DFT results

compound  symmetry  system  functional  N(E) within ~0.4 eV of EF [states/eV per atom]
Mg3Zn8Al  Cm  -  GGA-PBEsol  0.286
tetragonal Ti₂VCN₂  I4/mmm, No. 139  Mo_V, 1 out of 5  HLE17  0.493